1. amorphous GaZnO_x (Ga/Zn = 2/1), nearest metal to an H on metal at an O vacancy holding two H (charge +2): HSE06 ΔSCF on r²SCAN geometries (remark: not checked against measurements; a learned potential made the glass; most sites include a lasting rearrangement of the glass) dispersion (1 s.d.) of gallium 2p core-level shifts among the 7 such sites occupied by gallium 0.33 eV
2. amorphous InGaO_x (In/Ga = 1/2), metal atom (of those within 4 Å) whose 1s level changes most at interstitial H (charge +1): LAK ΔSCF on r²SCAN geometries (remark: not checked against measurements; a learned potential made the glass; some sites include a lasting rearrangement of the glass) dispersion (1 s.d.) of gallium 2p core-level shifts among the 21 such sites occupied by gallium 0.22 eV
3. amorphous In-Ga oxide (In:Ga = 1:1), metal with a share of the trapped electrons at an O vacancy holding one H (charge -1; with two electrons trapped on metals): LAK ΔSCF on r²SCAN geometries (remark: not checked against measurements; a learned potential made the glass; some sites may ionize in a larger cell; some sites aren't minima in HSE06; some sites include a lasting rearrangement of the glass; most sites are probably less stable than at charge +1) dispersion (1 s.d.) of gallium 2p core-level shifts among the 24 such sites occupied by gallium 0.32 eV, dispersion (1 s.d.) of indium 3d core-level shifts among the 36 such sites occupied by indium 0.29 eV
4. amorphous In-Ga-Zn-O (In:Ga:Zn = 3:2:1), metal atom (of those within 4 Å) whose 1s level changes most at interstitial H (charge +1): LAK ΔSCF on r²SCAN geometries (remark: not checked against measurements; a learned potential made the glass; some sites include a lasting rearrangement of the glass) dispersion (1 s.d.) of gallium 2p core-level shifts among the 16 such sites occupied by gallium 0.24 eV, dispersion (1 s.d.) of indium 3d core-level shifts among the 12 such sites occupied by indium 0.27 eV, dispersion (1 s.d.) of zinc 2p core-level shifts among the 4 such sites occupied by zinc 0.21 eV